Calculated properties

Q: What does DFT-r2SCAN give for Ag1 Ba6 In5 (space group Cmmm)?
A: The permittivity at 633 nm (ε1) is -7.6 and the permittivity at 633 nm (ε2) is 15.

Task: estimate the DFT-r2SCAN result for Ca2 Pd4 Zn5 (space group Fmmm).
Answer: permittivity at 633 nm (ε1) -12 and permittivity at 633 nm (ε2) 12

Q: What does DFT-r2SCAN give for Ca1 Ga4 Ir1 (space group Pmma)?
A: The permittivity at 633 nm (ε1) is 15 and the permittivity at 633 nm (ε2) is 30.

Task: estimate the DFT-r2SCAN result for Ba2 Ga2 Sr1 (space group Immm).
Answer: permittivity at 633 nm (ε1) -0.66 and permittivity at 633 nm (ε2) 13

Task: estimate the DFT-r2SCAN result for Sc3Ru2Ir (space group P4/mmm).
Answer: permittivity at 633 nm (ε1) 0.96 and permittivity at 633 nm (ε2) 9.9

Task: estimate the DFT-r2SCAN result for Ga2 La1 Mg1 Pd4 (space group R-3m).
Answer: permittivity at 633 nm (ε1) -8.7 and permittivity at 633 nm (ε2) 9.0

Q: What does r²SCAN+rVV10 give for Ba2PdP2 (space group C2/m)?
A: The permittivity at 633 nm (ε1) is 4.7 and the permittivity at 633 nm (ε2) is 8.4.

Task: estimate the DFT-r2SCAN result for La2Pd2SbP (space group P-6m2).
Answer: permittivity at 633 nm (ε1) 5.5 and permittivity at 633 nm (ε2) 18

Task: estimate the DFT-r2SCAN result for Sr2Cu5Au12 (space group R-3m).
Answer: permittivity at 633 nm (ε1) -10 and permittivity at 633 nm (ε2) 8.8

Task: estimate the DFT-r2SCAN result for Ge2 Ir3 Sn2 (space group C2/m).
Answer: permittivity at 633 nm (ε1) 1.2 and permittivity at 633 nm (ε2) 15

Q: What does r²SCAN+rVV10 give for Au1 Te4 Y5 (space group I4/m)?
A: The permittivity at 633 nm (ε1) is 1.3 and the permittivity at 633 nm (ε2) is 8.3.

Q: What does DFT-r2SCAN give for Hf1 P1 Pd5 (space group P4/mmm)?
A: The permittivity at 633 nm (ε1) is 9.8 and the permittivity at 633 nm (ε2) is 27.

Task: estimate the DFT-r2SCAN result for Cu1 Pd1 Pt2 (space group P4/mmm).
Answer: permittivity at 633 nm (ε1) -17 and permittivity at 633 nm (ε2) 20

Task: estimate the DFT-r2SCAN result for Ba2 Ca1 Pt1 Sr1 (space group P4/mmm).
Answer: permittivity at 633 nm (ε1) -6.2 and permittivity at 633 nm (ε2) 9.0

Task: estimate the DFT-r2SCAN result for Ag4 Ge4 Sc3 (space group Immm).
Answer: permittivity at 633 nm (ε1) 8.3 and permittivity at 633 nm (ε2) 24

Q: What does DFT-r2SCAN give for Ag2 La1 Zn1 (space group Fm-3m)?
A: The permittivity at 633 nm (ε1) is -11 and the permittivity at 633 nm (ε2) is 12.

Task: estimate the DFT-r2SCAN result for Bi2 Mg1 Rh1 (space group P-3m1).
Answer: permittivity at 633 nm (ε1) -8.7 and permittivity at 633 nm (ε2) 24

Q: What does DFT-r2SCAN give for Al16 Ni3 Y4 (space group P4/mmm)?
A: The permittivity at 633 nm (ε1) is 5.1 and the permittivity at 633 nm (ε2) is 26.

Task: estimate the DFT-r2SCAN result for BaOs2Si2 (space group Fddd).
Answer: permittivity at 633 nm (ε1) 8.2 and permittivity at 633 nm (ε2) 12

Q: What does DFT-r2SCAN give for Ag2 In1 Mg1 (space group Fm-3m)?
A: The permittivity at 633 nm (ε1) is -3.6 and the permittivity at 633 nm (ε2) is 32.

Q: What does DFT-r2SCAN give for Au6 Pd1 Sn1 (space group P-6m2)?
A: The permittivity at 633 nm (ε1) is -14 and the permittivity at 633 nm (ε2) is 19.

Q: What does DFT-r2SCAN give for Al8 Mg1 Sr3 (space group R3m)?
A: The permittivity at 633 nm (ε1) is -9.1 and the permittivity at 633 nm (ε2) is 19.

Task: estimate the DFT-r2SCAN result for Ca1 In1 Ir1 Sn1 (space group C2/m).
Answer: permittivity at 633 nm (ε1) 0.00 and permittivity at 633 nm (ε2) 13

Q: What does DFT-r2SCAN give for Y4Rh2Zn5 (space group P2/m)?
A: The permittivity at 633 nm (ε1) is -8.6 and the permittivity at 633 nm (ε2) is 15.